Calculated properties

[r2SCAN+rVV10] TaNb4Mo5 (space group P4/mmm) (remark: doubtful): DOS within ~0.2 eV of E_F = 0.647 states/eV per atom
[HSE06] ordered Ga0.125Al0.875P0.25As0.75 (space group Pm): mass density = 3.597 g cm⁻³, avg. NN distance r_NN = 2.417 angstrom, lattice parameter along the a axis = 6.887 angstrom, b lattice parameter = 3.976 angstrom, lattice parameter c = 13.19 angstrom, lattice angle β of the conventional cell = 100.0 °
[HSE06] Y4SiPTeSe (space group Imma), C2/m order with 100% unlike pairs: DOS within ~0.4 eV of E_F = 0.215 states/eV per atom
[LDA] C8H12 (space group C2/c), at 2 GPa: directionally averaged hole effective mass (harmonic mean) = 4.610 m0
[PBE0] Mo2WSe2Te4 (space group P-6m2): computed smallest valence-to-conduction band gap at the same k-point = 1.564 eV
[SCAN] ScB3N4 (space group Amm2), Imm2 order (remark: doubtful: a label or description may not fit the structure that was computed): energy relative to the P-43m ordering = -235.6 meV per atom
[PBEsol] YGa2AlN4 (space group I-4): softest optical mode frequency at q = 0 (negative if unstable) = 185.8 1/cm, average ε_∞ = 6.215, n_∞ (orientational average) = 2.493, extraordinary minus ordinary refractive index = 0.025
[PBEsol] Ga4NP2Sb (space group P3m1): DOS within ~0.2 eV of E_F = 0.151 states/eV per atom
[rVV10] CdI2-type ZrSe2, at 0.5 GPa: elastic modulus C33 = 51.51 GPa, elastic modulus C44 = 13.32 GPa, Poisson's ratio (Hill) = 0.242
[HSE06] Ta3Mo4 intermetallic (space group I4/mmm): V/N = 16.4 Å^3/atom
[HSE06+D3(BJ)] SbAs7O12 (space group P1) (remark: doubtful: it includes the strain energy of another functional's geometry): enthalpy of formation = -1.16 eV per atom
[HSE06] B4BiAsSb2 (space group Amm2), -1.6% biaxial strain in the (001) plane: lattice parameter along the a axis = 3.602 angstrom, b lattice parameter = 7.210 angstrom, lattice parameter c = 10.44 angstrom, mass density = 6.988 g cm⁻³, avg. NN distance r_NN = 2.160 angstrom, distance from arsenic to the closest atom in its first coordination shell = 2.099 angstrom